Simulation summary

Mn6SiGeC2 (space group I-42m, tetragonal)
functional: r2SCAN
magnetic moment per atom: 1.47 μB per atom